Simulation summary

At the PBEsol + Landauer transport level, H at the Σ7 (321) symmetric tilt boundary with a [-111] tilt axis in bcc molybdenum (interstitial, 2.69 solute atoms/nm²) (remark: the same calculation in r2SCAN missed its lab check on pure metals' clean boundaries; may not be converged) shows a solute contribution to the specific grain boundary resistance of 0.006 fΩ m², a RA product of 0.744 fΩ m², an electron reflection coefficient R (mean) of 47.8 % and a conductance per area from the Landauer formula of 0.6428 ×10¹⁵ S/m².
At the r2SCAN + T-matrix and Boltzmann transport level, interstitial N in diamond cubic Si [Fd-3m] (neutral, 1 unpaired electron, 1e20 defects/cm³) (remark: this method missed its lab check; leaves out scattering by the defect's spin or reorientation) shows a lattice thermal conductivity (T = 300 K, boundary mean free path Λb = 20 nm) of 13.4 W m⁻¹ K⁻¹, a lattice thermal conductivity (T = 300 K, boundary mean free path Λb = 100 nm) of 26.6 W m⁻¹ K⁻¹ and a lattice thermal conductivity (T = 300 K, boundary mean free path Λb = 1000 nm) of 47.4 W m⁻¹ K⁻¹.
At the transition-state theory on r2SCAN+rVV10 level, the reaction O-H* + Ru(tmm)(CO)3 → O-Ru(CO)3(tmm·H)* (Ru(tmm)(CO)3 = tricarbonyl(trimethylenemethane)ruthenium) at a full inhibitor layer of (dimethylamino)trimethylsilane (bound by SiMe3(NMe2) + H* → SiC3H9* + C2H7N; 2.8 per nm²), less one molecule per cell, on Cu2O(100) with bridging OH at an areal density of 5.6/nm², standing in for copper's native oxide (1.43 nm² surface unit cell, gas-phase pressure of 10 Pa) (remark: not checked against measurements; with estimated vibrations) shows an Arrhenius activation energy for reaction from the adsorbed state (250 °C) of 1.17 eV, a log10 of the frequency factor for reaction of the adsorbed molecule in s⁻¹ at 250 °C of 12.9, a decadic logarithm of the rate coefficient in s⁻¹ for reaction out of the adsorbed state at 250 °C of 1.6, a log10(k_rev/s⁻¹) at 250 °C of 8.1 and a base-10 logarithm of the per-site forward rate in s⁻¹ at 250 °C, assuming no reverse reaction of -5.4.
At the r2SCAN+rVV10 level, BuSH adsorbed on amorphous SiO2 with 4.1 Si-CH3 per nm² (undissociated, 0.69 molecules/nm²) (remark: one small patch, and a learned potential made the glass) shows an E_def(surface) of 0.02 eV, an adsorbate deformation energy of 0.04 eV, an interaction energy between the deformed adsorbate and the deformed surface of -0.64 eV and a non-local van der Waals contribution to the adsorption energy of -0.40 eV.
According to r2SCAN-D4//PBE0-D3(BJ), the gas-phase reaction InBr3(NH3) → InBr3 + NH3 (remark: this method missed its lab check) has a bond dissociation energy at 298 K (as an enthalpy) of 112.3 kJ mol⁻¹.
At the r2SCAN + T-matrix and Boltzmann transport level, substitutional silicon on the indium site (SiIn) in InP (charge state +1, free-carrier scattering neglected) (remark: this method missed its lab check on dopants that give free carriers; the defect's scattering is probably a little low) shows a lattice heat conductivity for 1 × 10¹⁷ defects per cubic centimetre at 300 K of 64.1 W m⁻¹ K⁻¹, a lattice thermal conductivity at 300 K for a defect concentration of 1 × 10¹⁸ cm⁻³ of 62.9 W m⁻¹ K⁻¹, a phononic thermal conductivity at 300 K with 1 × 10¹⁹ defects per cubic centimetre of 54.6 W m⁻¹ K⁻¹, a 300 K lattice thermal conductivity at a defect density of 1E20 cm-3 of 30.4 W m⁻¹ K⁻¹ and a phonon thermal conductivity at 300 K and a defect density of 1 × 10²¹ cm⁻³ of 12.3 W m⁻¹ K⁻¹.
According to r2SCAN with semicore states, an O atom (bonded to 2 In and 1 Ga at 1.92 to 2.12 Å) in InGaZnO4 (amorphous, quench rate = 270 K/ps) (no defects, quench #7) (remark: such values missed their lab check; a learned potential made the glass) has a NQCC C_Q for ¹⁷O of -3.74 MHz.
At the ωB97M-V without VV10//ωB97X-D3(BJ) level, gaseous BF3(thf) (name: trifluoro(tetrahydrofuran)boron) (remark: not checked against measurements) shows an average static electronic dipole polarizability of 9.81 Å³.
According to PBEsol, W on Co's site in fluorite-type CoSi2 [Fm-3m] (remark: not checked against measurements) has a trace of the relaxation volume tensor of 10.3 Å³, a min. slope of formation energy vs. (001) in-plane biaxial tensile strain across orientational variants of the defect of -294 meV/%, a largest (most positive or least negative) strain derivative of the formation energy among defect orientations, (001) biaxial tension of 1 meV/%, a dE_f/dε for uniaxial stress ∥ [100] (ε > 0 in tension, min. over orientations) of -91 meV/% and a maximum ∂E_form/∂ε over orientations, uniaxial tension along [100] with lateral relaxation of 92 meV/%.
According to B3LYP-D4/C-PCM, the first transition state in the aqueous cleavage of the Si-O bond of Si(C2H5)(OH)2-OSiH3 (a cluster model of a low-k film or a silane's monolayer) by acid hydrolysis with H3O⁺ (3 further explicit waters, etchant at 1 mol/L, associative path; at this point: Si-O forms and 2 H transfers) has a distance between the central Si and the leaving O of 1.813 Å, a magnitude of the imaginary vibrational frequency of 368 cm⁻¹, a Si-O distance (forming bond) of 2.069 Å and an angle between the forming bond and the leaving-group bond of 175 °.
At the transition-state theory on optB88-vdW//r2SCAN+rVV10 (no better than guessing on published processes) level, the initial uptake of bis(cyclopentadienyl)ruthenium after the inhibitor acetylacetone (enol) (100 Pa; a full layer wherever it stays) on uncovered Ru(0001) compared with a SiOCH surrogate, methylated amorphous SiO2 carrying 2.8 Si-bound CH3 and 1.4 OH per nm² (under 10 Pa of precursor) (remark: r2SCAN+rVV10 missed its lab check on sticking probabilities; first steps on ideal surfaces, not a film's selectivity; one patch of a glass that a learned potential made; the slab may have a lower form; this approach missed its lab check on selectivity; uptake on Ru(0001) may be too high; uptake on SiOCH may be too low) shows a base-10 logarithm of the uptake rate on Ru(0001) relative to SiOCH at 150 °C of 9.7, a base-10 logarithm of the uptake rate on Ru(0001) relative to SiOCH at 250 °C of 6.9 and a base-10 logarithm of the uptake rate on Ru(0001) relative to SiOCH at 350 °C of 5.2.
According to harmonic transition-state theory on r2SCAN+rVV10//rev-vdW-DF2, the decomposition of adsorbed BHOCH(CH2N(CH3)2)(CH3) to adsorbed 1-dimethylamino-2-propoxide and adsorbed BH on Cu(111) (dmap: 1-dimethylamino-2-propoxide) (remark: the same calculation in rev-vdW-DF2 missed its lab check on barriers) has a log10 k_fwd (s⁻¹) at 200 °C of -2.4, a log10 k_fwd (s⁻¹) at 300 °C of 0.3, a log10 k_fwd (s⁻¹) at 400 °C of 2.2 and a log10 of the site-normalized backward rate constant in s⁻¹ at unit coverages, 300 °C of 8.1.
According to RPBE//PBE0-D3(BJ), the gas-phase reaction AlH2(CH2CHCH2) → AlH + CH3CHCH2 (remark: the same calculation in ωB97M-V missed its lab check on main-group barriers; the saddle lies below the separated products) has a transition-state enthalpy relative to reactants at 298 K, one step of 102.6 kJ mol⁻¹.
According to a collision-limit estimate on ωB97M(2)//PBE0-D3(BJ), the gas-phase reaction Ti(C5Me5)(OMe)3 → Ti(C5Me5)(OMe)2 + OMe (remark: not checked against measurements) has a log10 of the upper limit to the high-pressure-limit rate constant (s⁻¹) at 200 °C of -21.1, a log10 of the upper limit to the high-pressure-limit rate constant (s⁻¹) at 300 °C of -14.0 and a log10 of the upper limit to the high-pressure-limit rate constant (s⁻¹) at 400 °C of -9.1.
At the rev-vdW-DF2 level, surface-bound AlCl on the mixed Al/Co-terminated (110) plane of CoAl (surface cell area 0.91 nm²) (remark: lies above a mixture of thinner and denser layers in rev-vdW-DF2) shows a Φ(θ = 5.5 nm⁻²) of 4.91 eV and a mean atoms-in-molecules (Bader) net charge per adsorbate at 5.5 per square nanometre of 0.78 e.
According to r²SCAN, an H atom (of a hydroxyl; nearest O at 0.976 and 2.08 Å; its O has Zn at 2.08 Å (which has 5 O), In at 2.27 Å (6 O), In at 2.31 Å (4 O)) at interstitial H (charge -1; as a hydroxyl; nearest metals Zn at 2.3 Å, In at 2.4 Å, In at 2.7 Å, In at 2.8 Å and In at 3.0 Å) in amorphous In-Ga-Zn-O (In:Ga:Zn = 3:1:2) (remark: such values missed their lab check, which had only other elements; a learned potential made the glass; metals trap two of the electrons, and in HSE06 such forms are almost never as stable as charge +1; includes a lasting rearrangement of the glass) has a ²H quadrupolar coupling constant (C_Q) of 0.268 MHz and a quadrupolar asymmetry parameter ηQ of 0.04.
At the ωB97M-V//ωB97X-D3(BJ) level, the gas-phase dissociation SiF2(OtBu)⁺ → SiF2 + OtBu⁺ (rearranged) (remark: not checked against measurements) shows a ΔE of dissociation at 0 K of 1.24 eV.
At the transition-state theory on rev-vdW-DF2//r2SCAN+rVV10 level, dichlorobis(cyclopentadienyl)hafnium adsorbed on a full inhibitor layer of (dimethylamino)trimethylsilane (bound by SiMe3(NMe2) → SiC5H14N* + ½ H2; 2.0 per nm²) on bare W(110) (1.48 nm² cell, gas at 10 Pa) (remark: not checked against measurements; with estimated vibrations) shows a log10(equilibrium coverage) of the molecularly adsorbed species at 250 °C, as a fraction of sites and with reactions neglected of -9.8.
According to optB88-vdW//rev-vdW-DF2, the reaction C2H4* → 2 CH2* on Si-terminated Mo3Si(110) (remark: the same calculation in rev-vdW-DF2 missed its lab check) has an Ea from the adsorbed reactant of 0.94 eV and an apparent activation energy relative to the gas-phase reactant of 0.18 eV.
At the r²SCAN level, substitutional platinum on the aluminum site (PtAl) in ordered Ga0.125Al0.875N [Cm, no. 8] (ordered alloy, Wyckoff position 2a, coordinated by 4 N at an average distance of 1.90 Å) (remark: the spin is unsure) shows an unpaired-electron count n_unp at a net charge of +3 of 0.0, an unpaired-electron count n_unp at a net charge of +2 of 1, an unpaired-electron count n_unp at a net charge of +1 of 2, an unpaired-electron count n_unp at a net charge of 0 of 3, an unpaired-electron count n_unp at a net charge of -1 of 2 and an unpaired-electron count n_unp at a net charge of -2 of 1.
According to HSE06, F_O in amorphous In-Ga oxide (In:Ga = 1:5) (relative to half a molecule each of F2 and O2, electron chemical potential at the CBM, O site originally bonded to Ga at 1.85, 1.87 and 1.95 Å) (remark: a learned potential made the glass; not checked against measurements; one site in one model; may include the glass's own relaxation) has a formation energy at charge +1 of -0.26 eV.
At the transition-state theory on rev-vdW-DF2//r2SCAN+rVV10 level, SiHCl3 adsorbed on Si0.5Ge0.5(100)(2×1) at 1 ML Cl coverage (one Cl on each dimer atom) (1.22 nm² surface unit cell, gas-phase pressure of 10 Pa) (remark: not checked against measurements; one random arrangement of the alloy) shows a log10(equilibrium coverage) of the molecularly adsorbed species at 250 °C, as a fraction of sites and with reactions neglected of -10.3.
At the PBE0-D3(BJ) level, the gas-phase reaction Al(EtCp)(CH3)2 → Al(CH3)3 + cyclo[C(CH2)CHCHCHCH] (remark: the same calculation in ωB97M-V missed its lab check on main-group barriers; a bond opens before this saddle, over an unknown barrier) shows a transition-state enthalpy relative to reactants at 298 K, one step of 189.4 kJ mol⁻¹ and a transition-state entropy relative to reactants at 298 K and 1 bar, one step of -14 J/(mol K).
According to ωB97M-V//ωB97X-D3(BJ), the gas-phase dissociation Ru(CO)2(PMe3) → Ru(CO)(PMe3) + CO (remark: not checked against measurements; a ground state's spin is unsure) has a bond dissociation energy at 0 K of 1.79 eV.